First-principles data

KYTiSnO6 in P2_1/c was studied in r2SCAN+rVV10, where its volume per atom equals 12.8 Å³ per atom.
Within r²SCAN, Ca8Ga12O25(O2) in Amm2 is found to have an energy of the self-trapped hole level above the valence band maximum of 2.84 eV, a self-trapped hole (STH) binding energy of 1.40 eV and an O-site self-trapped hole (STH) level above the valence band edge of 2.84 eV.
a (001)-oriented KNaNi2Rh2AlSi3 surface in P4/nmm (spin-paired calculation) was studied in r2SCAN+rVV10, where its specific surface energy equals 0.15 J/m^2.
Within r²SCAN, MnAlB in Cmcm is found to have a calculated density of 4.89 g/cm3, an energy relative to competing phases of 32 meV per atom, a cohesive energy of 4.64 eV per atom and an electronic density of states at the Fermi level N(E_F) of 0.26 per eV per atom.
Within HSE06, Mg2ZnBN3 in P6_3/mmc is found to have a calculated band-gap energy of 2.10 eV.
A neutral O vacancy in Sr5La3Ru4Ta4O24 in P1 was studied in r²SCAN, where its change in total cell magnetization due to one vacancy equals -0.14 Bohr magnetons.
SrCaU2O8 in P2/m was studied in r²SCAN, where its calculated band-gap energy equals 2.36 eV.
Within r2SCAN+rVV10, a (100)-oriented BaAc2GeSe2 surface in Pmma is found to have a specific surface energy of 0.61 J/m^2.
AlGeSbO6 in P4_2nm was studied in r2SCAN+rVV10, where its interband spacing to the next-higher band at the electron band edge equals 2.04 eV, its minimum energy spacing between the highest and second-highest valence bands near the band edge equals 0.49 eV, its m_h* along the lightest direction equals 1.24 m_0, its hole effective mass in the heaviest direction equals 1.78 m_0, its magnitude of the exchange splitting of the valence band edge equals 0.00 eV and its splitting between the top two valence bands at the VBM equals 0.82 eV.
Within r²SCAN, Ir3Pd9Al8Bi4 in P-42m is found to have a volume per atom of 17.3 Å³ per atom.
half-Heusler HfPtSn was studied in r²SCAN, where its G equals 73 GPa and its Young's modulus equals 190 GPa.
a (100)-oriented zircon-type cerium(IV) orthosilicate surface was studied in r²SCAN, where its E_ads (NH3, metal/metalloid ion site) equals -0.88 eV.